{"formula": "CoRuAs", "sg": "F-43m", "xc": "WC", "theoretical bandgap energy [eV]": 0.00}
{"formula": "θ-Al2Cu", "sg": "I4/mcm", "case": "-1.5% uniaxial strain along [100]", "experiment": "unstrained Al2Cu (Al2Cu type, I4/mcm): band gap 0 eV (a metal, no gap)", "xc": "PBEsol", "theoretical bandgap energy [eV]": 0.00}
{"formula": "BaSrCa₂Se₈", "sg": "P422", "case": "fixed BaSrCa₂Te₈ cell", "xc": "HSE06", "theoretical bandgap energy [eV]": 1.62}
{"formula": "NaCdF₃", "sg": "R3c", "case": "ε_[11-20] = +1%, uniaxial", "xc": "DD-PBE0", "theoretical bandgap energy [eV]": 8.31}